Simulation summary

clean Cu2O(111) surface, ordered monolayer of the thiol C6H6S (R-SH → RS* + H*, R = phenyl, H* on a surface anion), surface density 3.23 molecules per nm², 1 in each cell / r2SCAN+rVV10 on rev-vdW-DF2 geometries (remark: not checked against measurements; a non-stoichiometric surface may be more stable; includes a rearrangement of the surface) / average reaction energy per adsorbate (uncoated surface and gas as reference, negative = favourable) -2.35 eV
bare α-Al2O3(0001) slab, ordered monolayer of the phosphonic acid C11H23O3P (R-PO(OH)2 → RPO3H* + H*, R = undec-10-enyl, H* on a surface anion), surface density 3.41 molecules per nm², 2 in each cell / BEEF-vdW on rev-vdW-DF2 geometries (remark: not checked against measurements; protons moved, so the layer isn't quite the equation's product; includes a rearrangement of the surface) / average reaction energy per adsorbate (uncoated surface and gas as reference, negative = favourable) -4.04 eV
HfO2(-111) (monoclinic, clean surface), ordered monolayer of the phosphonic acid C12H11O3P (R-PO(OH)2 → RPO3H* + H*, R = biphenyl-4-yl, H* on a surface anion), surface density 4.58 molecules per nm², 2 in each cell / BEEF-vdW on rev-vdW-DF2 geometries (remark: not checked against measurements; a proton has passed between the heads, so the equation gives their average form) / average reaction energy per adsorbate (uncoated surface and gas as reference, negative = favourable) -2.17 eV
(110) face of bare tungsten, ordered monolayer of the amine C12H27N (R-NH2 → RNH2*, R = dodecyl), surface density 4.04 molecules per nm², 2 in each cell / rev-vdW-DF2 (remark: not checked against measurements) / average reaction energy per adsorbate (uncoated surface and gas as reference, negative = favourable) -2.08 eV / areal reaction energy ΔE/A (uncoated surface and gas as reference, ΔE < 0 favorable) -8.4 eV/nm² / work function Φ of the uncoated substrate 5.12 eV
TiO2(101) (anatase, clean surface), ordered monolayer of the thiol C11H24S (R-SH → RS* + H*, R = undecyl, H* on a surface anion), surface density 3.45 molecules per nm², 2 in each cell / r2SCAN+rVV10 on rev-vdW-DF2 geometries (remark: not checked against measurements; protons moved, so the layer isn't quite the equation's product) / average reaction energy per adsorbate (uncoated surface and gas as reference, negative = favourable) -1.64 eV
(111) face of bare copper, ordered monolayer of the phosphonic acid C6H2F5O3P (R-PO(OH)2 → RPO3H* + ½ H2, R = pentafluorophenyl), surface density 3.64 molecules per nm², 2 in each cell / rev-vdW-DF2 (remark: not checked against measurements) / average reaction energy per adsorbate (uncoated surface and gas as reference, negative = favourable) -1.67 eV / areal reaction energy ΔE/A (uncoated surface and gas as reference, ΔE < 0 favorable) -6.1 eV/nm² / work function Φ of the uncoated substrate 5.05 eV
bare TiN(100), ordered monolayer of the carboxylic acid C3H6O2 (R-COOH → RCOO* + ½ H2, R = ethyl), 3.2 molecules per nm², 2 per cell / rev-vdW-DF2 (remark: not checked against measurements) / average reaction energy per adsorbate (uncoated surface and gas as reference, negative = favourable) -2.35 eV / areal reaction energy ΔE/A (uncoated surface and gas as reference, ΔE < 0 favorable) -7.5 eV/nm² / work function Φ of the uncoated substrate 3.18 eV
(0001) face of bare cobalt, ordered monolayer of the carboxylic acid C3H6O2 (R-COOH → RCOO* + ½ H2, R = ethyl), surface density 4.76 molecules per nm², 1 in each cell / optB88-vdW on rev-vdW-DF2 geometries (remark: not checked against measurements) / average reaction energy per adsorbate (uncoated surface and gas as reference, negative = favourable) -1.35 eV
(110) face of bare molybdenum, ordered monolayer of the thiol C8H18S (R-SH → RS* + ½ H2, R = octyl), surface density 4.09 molecules per nm², 2 in each cell / r2SCAN+rVV10 on rev-vdW-DF2 geometries (remark: not checked against measurements) / average reaction energy per adsorbate (uncoated surface and gas as reference, negative = favourable) -3.27 eV / work function Φ of the uncoated substrate 4.77 eV
bare monoclinic WO3(001), ordered monolayer of the phosphonic acid C6H7O3P (R-PO(OH)2 → RPO3H* + H*, R = phenyl, H* on a surface anion), 3.69 molecules per nm², 2 per cell / rev-vdW-DF2 (remark: not checked against measurements; protons moved, so the layer isn't quite the equation's product) / average reaction energy per adsorbate (uncoated surface and gas as reference, negative = favourable) -2.20 eV / areal reaction energy ΔE/A (uncoated surface and gas as reference, ΔE < 0 favorable) -8.1 eV/nm²
(0001) face of bare ruthenium, ordered monolayer of the phosphonic acid C2H7O3P (R-PO(OH)2 → RPO3H* + ½ H2, R = ethyl), surface density 3.17 molecules per nm², 1 in each cell / r2SCAN+rVV10 on rev-vdW-DF2 geometries (remark: not checked against measurements) / average reaction energy per adsorbate (uncoated surface and gas as reference, negative = favourable) -2.43 eV / work function Φ of the uncoated substrate 5.17 eV
α-quartz SiO2(0001) with 9.7 geminal silanols per nm², ordered monolayer of the aminosilane C6H17NSi (O-H* + R-SiMe2(NMe2) → O-SiMe2R* + HNMe2, R = ethyl), 1.95 molecules per nm², 2 per cell / BEEF-vdW on rev-vdW-DF2 geometries (remark: not checked against measurements) / average reaction energy per adsorbate (uncoated surface and gas as reference, negative = favourable) -0.77 eV